{"compound": "H-terminated diamond(111) (one H per surface C atom)", "system": "gain peak (mostly the C-H stretch of CH bonded to three C) in the infrared difference spectrum (after less before, reacting groups only, field normal to the surface, 20 cm-1 line width) of the step C-H* + MoO2Cl2 → C-MoO2Cl* + HCl, 0.9 nm² cell", "method": "r2SCAN+rVV10", "remark": "the product may have lower forms", "harmonic frequency [1/cm]": 3002}
{"compound": "α-Al2O3(0001) (hydroxylated, bridging OH: 15.3 nm⁻²)", "system": "band of the bend of OH bonded to two Al (the highest in wavenumber of 3 such; one mode per cell) at the reacting site before the step O-H* + SiCl4 → O-SiCl3* + HCl, 1.4 nm² cell", "method": "DFT-PBEsol", "remark": "such values missed their lab check in r2SCAN+rVV10", "harmonic frequency [1/cm]": 913}
{"compound": "gaseous GeCl2Br⁻", "system": "singlet, anion of: bromodichlorogermyl radical", "method": "ωB97X-D3(BJ)", "harmonic frequency 1 of 6 (lowest to highest) [1/cm]": 103, "harmonic frequency 2 of 6 (lowest to highest) [1/cm]": 112, "harmonic frequency 3 of 6 (lowest to highest) [1/cm]": 148, "harmonic frequency 4 of 6 (lowest to highest) [1/cm]": 237, "harmonic frequency 5 of 6 (lowest to highest) [1/cm]": 310, "harmonic frequency 6 of 6 (lowest to highest) [1/cm]": 339}
{"compound": "(001) face of silicon (2×1 structure, rest of the surface covered with H)", "system": "band of the symmetric Si-H stretch of SiH3 bonded to Ge (one mode per cell) at the reacting site after the step SiH4(g) → SiH3* + H* (at the two atoms of one dimer (bare Ge and bare Ge)), 2.4 nm² cell", "method": "r2SCAN+rVV10", "remark": "the product may have lower forms", "harmonic frequency [1/cm]": 2203, "anharmonic wavenumber estimated from a Morse potential [1/cm]": 2125, "harmonic vibrational frequency upon H-to-D isotopic substitution [1/cm]": 1566}
{"compound": "amorphous SiO2 with 4.1 OH per nm²", "system": "band of the antisymmetric C-H stretch of CH3 bonded to N (4 modes per cell) at the reacting site after the step O-H* + O-Hf(NEtMe)3* → (O)2Hf(NEtMe)2* + HNEtMe (earlier: Hf(NEtMe)4 binds at O-H and loses NEtMe as HNEtMe), 1.5 nm² cell", "method": "rev-vdW-DF2", "remark": "such values missed their lab check in r2SCAN+rVV10; one small patch, and a learned potential made the glass; the product may have lower forms", "intensity-weighted harmonic frequency ΣI_iω_i/ΣI_i [1/cm]": 2934}
{"compound": "hydroxylated (-111)-oriented monoclinic HfO2 surface with 2.3 × 10¹⁴ terminal and 2.3 × 10¹⁴ bridging OH per cm²", "system": "band of the rock of CH3 bonded to C (mixed with the twist of CH2 bonded to C and S; C-C stretch of CH3 bonded to C; the higher in wavenumber of 2 such; 2 modes per cell) at the reacting site after the step OH* + EtSH → SEt* + H2O, 1.3 nm² cell", "method": "DFT-PBEsol", "remark": "such values missed their lab check in r2SCAN+rVV10; the product may have lower forms", "intensity-weighted harmonic frequency ΣI_iω_i/ΣI_i [1/cm]": 1027}
{"compound": "gaseous S2F2⁺", "system": "doublet, cation of: disulfur difluoride", "method": "ωB97X-D3(BJ)", "harmonic frequency 1 of 6 (lowest to highest) [1/cm]": 145, "harmonic frequency 2 of 6 (lowest to highest) [1/cm]": 246, "harmonic frequency 3 of 6 (lowest to highest) [1/cm]": 377, "harmonic frequency 4 of 6 (lowest to highest) [1/cm]": 574, "harmonic frequency 5 of 6 (lowest to highest) [1/cm]": 874, "harmonic frequency 6 of 6 (lowest to highest) [1/cm]": 923}
{"compound": "Si0.5Ge0.5(100), with OH on each dimer's Si and H on its Ge, on alternate sides of the row", "system": "band of the Ge-H stretch of GeH bonded to two Ge and Si (mixed with the Ge-H stretch of GeH bonded to Ge and two Si; one mode per cell), 1.2 nm² cell", "method": "DFT-PBEsol", "remark": "one random arrangement of the alloy", "harmonic frequency [1/cm]": 1993}
{"compound": "gaseous BiF3", "system": "name: bismuth trifluoride", "method": "ωB97X-D3(BJ)", "harmonic frequency 1 of 6 (lowest to highest) [1/cm]": 172, "harmonic frequency 2 of 6 (lowest to highest) [1/cm]": 174, "harmonic frequency 3 of 6 (lowest to highest) [1/cm]": 198, "harmonic frequency 4 of 6 (lowest to highest) [1/cm]": 587, "harmonic frequency 5 of 6 (lowest to highest) [1/cm]": 588, "harmonic frequency 6 of 6 (lowest to highest) [1/cm]": 616}
{"compound": "GaN(0001) with three NH2 and one NH3 per four surface Ga atoms (one adsorbate on each)", "system": "band of the torsion of NH2 bonded to Ga (the highest in wavenumber of 4 such; one mode per cell), 1.0 nm² cell", "method": "rev-vdW-DF2", "remark": "the slab has an unscreened polarization field", "harmonic frequency [1/cm]": 598}
{"compound": "β-Si3N4", "system": "defect pair of Ti incorporated on the Si sublattice and C incorporated on the Si sublattice, charge 0, Cs symmetry, local vibrational mode: the 2nd highest of 2, mostly of atoms other than the defect's C, in a phonon gap", "method": "PBEsol at r2SCAN's lattice", "remark": "its lab check passed, but had no case like this; may lie within the host's longitudinal optical band", "harmonic vibrational frequency [1/cm]": 772}
{"compound": "gaseous HfH2", "system": "name: hafnium dihydride", "method": "ωB97X-D3(BJ)", "harmonic frequency 1 of 3 (lowest to highest) [1/cm]": 589, "harmonic frequency 2 of 3 (lowest to highest) [1/cm]": 1667, "harmonic frequency 3 of 3 (lowest to highest) [1/cm]": 1696}
{"compound": "HfSiO4", "space_group": "I41/amd", "system": "interstitial H, charge +1, C1 symmetry, local vibrational mode: the 4th highest of 4, mostly of atoms other than the defect's H, in a phonon gap", "method": "DFT-r2SCAN", "remark": "its lab check passed, but had no case like this", "harmonic vibrational frequency [1/cm]": 770, "harmonic frequency with the defect's H replaced by D [1/cm]": 760, "harmonic vibrational frequency with ¹⁸O substituted for ¹⁶O at an O site 1.00 Å from the defect H atom [1/cm]": 745}
{"compound": "gaseous NiF3⁻", "system": "triplet, anion of: nickel trifluoride", "method": "ωB97X-D3(BJ)", "harmonic frequency 1 of 6 (lowest to highest) [1/cm]": 129, "harmonic frequency 2 of 6 (lowest to highest) [1/cm]": 134, "harmonic frequency 3 of 6 (lowest to highest) [1/cm]": 190, "harmonic frequency 4 of 6 (lowest to highest) [1/cm]": 503, "harmonic frequency 5 of 6 (lowest to highest) [1/cm]": 548, "harmonic frequency 6 of 6 (lowest to highest) [1/cm]": 550}
{"compound": "gaseous AlHF⁺", "system": "singlet, cation of: fluorohydridoaluminium", "method": "ωB97X-D3(BJ)", "harmonic frequency 1 of 4 (lowest to highest) [1/cm]": 402, "harmonic frequency 2 of 4 (lowest to highest) [1/cm]": 403, "harmonic frequency 3 of 4 (lowest to highest) [1/cm]": 964, "harmonic frequency 4 of 4 (lowest to highest) [1/cm]": 2121}
{"compound": "gaseous FeCl2", "system": "name: iron dichloride", "method": "ωB97X-D3(BJ)", "harmonic frequency 1 of 4 (lowest to highest) [1/cm]": 85, "harmonic frequency 2 of 4 (lowest to highest) [1/cm]": 86, "harmonic frequency 3 of 4 (lowest to highest) [1/cm]": 353, "harmonic frequency 4 of 4 (lowest to highest) [1/cm]": 504}
{"compound": "gaseous InH3⁻", "system": "doublet, anion of: indium trihydride", "method": "ωB97X-D3(BJ)", "harmonic frequency 1 of 6 (lowest to highest) [1/cm]": 541, "harmonic frequency 2 of 6 (lowest to highest) [1/cm]": 627, "harmonic frequency 3 of 6 (lowest to highest) [1/cm]": 627, "harmonic frequency 4 of 6 (lowest to highest) [1/cm]": 1567, "harmonic frequency 5 of 6 (lowest to highest) [1/cm]": 1567, "harmonic frequency 6 of 6 (lowest to highest) [1/cm]": 1583}
{"compound": "otherwise H-covered 3C-SiC(001)-2×1", "system": "band of the Si-H stretch of SiH bonded to two C and Si (one mode per cell) at the reacting site before the step C2H2(g) → C2H2* (at the two atoms of one dimer (bare Si and bare Si)), 1.5 nm² cell", "method": "rev-vdW-DF2", "harmonic frequency [1/cm]": 2141}
{"compound": "InGaZnO4", "space_group": "P2/m", "system": "Al on Ga's site next to N on O's site, Ga and Zn ordered in rows, charge +2, C1 but nearly Cs symmetry, local vibrational mode: the 4th highest of 4 found about its light atoms, mainly a stretch of Al-N", "method": "DFT-r2SCAN", "remark": "its lab check passed, but had no case like this; the defect has a further local mode, which wasn't calculated; may lie within the host's longitudinal optical band", "harmonic vibrational frequency [1/cm]": 717, "localised-mode wavenumber in the harmonic approximation for ¹⁵N rather than ¹⁴N on the defect's N site [1/cm]": 711}
{"compound": "gaseous TiHCl⁺", "system": "doublet, cation of: chlorohydridotitanium", "method": "ωB97X-D3(BJ)", "harmonic frequency 1 of 3 (lowest to highest) [1/cm]": 374, "harmonic frequency 2 of 3 (lowest to highest) [1/cm]": 564, "harmonic frequency 3 of 3 (lowest to highest) [1/cm]": 1879}
{"compound": "bare Ru(0001)", "system": "band of the symmetric N-H stretch of NH2 bonded to N and Ru (one mode per cell) at the reacting site after the step N2H4 → NHNH2* + H* (N2H4 dissociates at a bond to H), 1.0 nm² cell", "method": "rev-vdW-DF2", "remark": "such values missed their lab check in r2SCAN+rVV10; the product may have lower forms", "harmonic frequency [1/cm]": 3231}